{"formula": "cubic SnTe2", "sg": "Pa-3, cubic", "xc": "DFT (PBEsol)", "mean density of states in a window of roughly ±0.4 eV centred on E_F [states/eV per atom]": 0.489}
{"formula": "trigonal WMoN2", "sg": "P3m1, trigonal", "case": "P3m1 chemical order, 12% hetero-pairs", "xc": "rSCAN", "mean density of states in a window of roughly ±0.4 eV centred on E_F [states/eV per atom]": 0.372}
{"formula": "Fe2Co21B6", "sg": "Fm-3m", "xc": "DFT (PBE)", "mean density of states in a window of roughly ±0.4 eV centred on E_F [states/eV per atom]": 1.062, "spin polarization ratio near the Fermi energy [%]": -51.19, "highest spin moment of any atom [Bohr magnetons]": 2.816}
{"formula": "Sn3Si3C4Ge2", "sg": "P3m1", "xc": "MS2", "remark": "doubtful: the average over energy may be far from the value at the Fermi level itself, and can even change the other way", "mean density of states in a window of roughly ±0.4 eV centred on E_F [states/eV per atom]": 0.140}
{"formula": "Y3Pd4", "sg": "R-3", "xc": "DFT (PBE)", "mean density of states in a window of roughly ±0.4 eV centred on E_F [states/eV per atom]": 0.523}
{"formula": "orthorhombic Cu2FeSnSe4", "sg": "Fmm2, orthorhombic", "case": "biaxially strained by -2.4% in the (100) plane", "xc": "DFT (PBEsol)", "mean density of states in a window of roughly ±0.4 eV centred on E_F [states/eV per atom]": 0.421, "highest spin moment of any atom [Bohr magnetons]": 3.007}
{"formula": "orthorhombic NbSn3S8", "sg": "Cmmm, orthorhombic", "case": "external pressure of 1.5 GPa", "xc": "SCAN", "mean density of states in a window of roughly ±0.4 eV centred on E_F [states/eV per atom]": 0.353}
{"formula": "Co2Pd3Si10", "sg": "I4/mmm", "xc": "DFT (PBEsol)", "mean density of states in a window of roughly ±0.4 eV centred on E_F [states/eV per atom]": 0.245}
{"formula": "monoclinic HfTa2C3", "sg": "C2/m, monoclinic", "case": "[010] axis strained uniaxially by -1.5%", "xc": "DFT (PBEsol)", "mean density of states in a window of roughly ±0.4 eV centred on E_F [states/eV per atom]": 0.274}
{"formula": "orthorhombic HfSi", "sg": "Pnma, orthorhombic", "case": "at the lattice parameters of TiSi", "xc": "WC", "mean density of states in a window of roughly ±0.4 eV centred on E_F [states/eV per atom]": 0.224}
{"formula": "monoclinic Sn4Si4C5Ge3", "sg": "Pm, monoclinic", "case": "biaxially strained by -2.25% in the (100) plane", "xc": "DFT (PBEsol)", "mean density of states in a window of roughly ±0.4 eV centred on E_F [states/eV per atom]": 0.163, "mean in-plane stress (negative in compression) [GPa]": -5.412}
{"formula": "tetragonal NbZr3O8", "sg": "P-4m2, tetragonal", "case": "external pressure of 4.5 GPa", "xc": "DFT (PBEsol)", "remark": "doubtful", "mean density of states in a window of roughly ±0.4 eV centred on E_F [states/eV per atom]": 0.254}
{"formula": "monoclinic Hf5NbC6", "sg": "C2/m, monoclinic", "case": "biaxially strained by +1% in the (001) plane", "xc": "DFT (PBEsol)", "mean density of states in a window of roughly ±0.4 eV centred on E_F [states/eV per atom]": 0.191}
{"formula": "trigonal Pt4S3Se5", "sg": "P3m1, trigonal", "case": "ε_biax = +2.4% in the (0001) plane, all other strains zero", "xc": "rev-vdW-DF2", "mean density of states in a window of roughly ±0.4 eV centred on E_F [states/eV per atom]": 0.265, "E(ε) − E(0) [meV per atom]": 15.92, "mean in-plane stress (negative in compression) [GPa]": 5.261}
{"formula": "trigonal Si3C2Ge", "sg": "P3m1, trigonal", "case": "external pressure of 0.5 GPa", "xc": "DFT (LDA)", "mean density of states in a window of roughly ±0.4 eV centred on E_F [states/eV per atom]": 0.244}
{"formula": "hexagonal Nb5As6", "sg": "P6_3/mcm, hexagonal", "xc": "DFT (PBEsol)", "mean density of states in a window of roughly ±0.4 eV centred on E_F [states/eV per atom]": 0.576}
{"formula": "TiVO4", "sg": "P-421m", "case": "+1.5% biaxial strain in the (001) plane, other dimensions held", "xc": "DFT (PBE)", "mean density of states in a window of roughly ±0.4 eV centred on E_F [states/eV per atom]": 0.392, "spin polarization ratio near the Fermi energy [%]": 93.91, "highest spin moment of any atom [Bohr magnetons]": 0.953, "E(ε) − E(0) [meV per atom]": 6.351, "mean in-plane stress (negative in compression) [GPa]": 6.141}
{"formula": "orthorhombic Pt10HgPbSi2", "sg": "Pmmm, orthorhombic", "case": "ε_biax = -1.5% in the (100) plane, all other strains zero", "xc": "DFT (LDA)", "mean density of states in a window of roughly ±0.4 eV centred on E_F [states/eV per atom]": 0.425}
{"formula": "orthorhombic NbW2MoSe8", "sg": "Pmm2, orthorhombic", "case": "[001] axis strained uniaxially by -1%", "xc": "DFT (PBE)", "remark": "doubtful: the average over energy may be far from the value at the Fermi level itself, and can even change the other way", "mean density of states in a window of roughly ±0.4 eV centred on E_F [states/eV per atom]": 0.270}
{"formula": "orthorhombic In2B4Sb3P3", "sg": "Amm2, orthorhombic", "xc": "PBE+D3(BJ)", "mean density of states in a window of roughly ±0.4 eV centred on E_F [states/eV per atom]": 0.386}
{"formula": "C14 Laves phase ThMn2", "sg": "P63/mmc", "case": "+1.5% shear strain between [0001] and [1-100]", "xc": "DFT (PBEsol)", "mean density of states in a window of roughly ±0.4 eV centred on E_F [states/eV per atom]": 1.306, "spin polarization ratio near the Fermi energy [%]": -4.80, "highest spin moment of any atom [Bohr magnetons]": 1.705, "E(ε) − E(0) [meV per atom]": 0.389, "τ [GPa]": 0.508}
{"formula": "orthorhombic TaTe2", "sg": "Cmce, orthorhombic", "case": "at the lattice parameters of ReTe2", "xc": "PBE+D3(BJ)", "mean density of states in a window of roughly ±0.4 eV centred on E_F [states/eV per atom]": 0.598}
{"formula": "T2-Mo5B2Si", "case": "external pressure of 20 GPa", "xc": "WC", "mean density of states in a window of roughly ±0.4 eV centred on E_F [states/eV per atom]": 0.568}
{"formula": "Fe2Te3", "sg": "P-31c", "xc": "DFT (r2SCAN)", "mean density of states in a window of roughly ±0.4 eV centred on E_F [states/eV per atom]": 0.764, "spin polarization ratio near the Fermi energy [%]": -22.43, "highest spin moment of any atom [Bohr magnetons]": 2.580}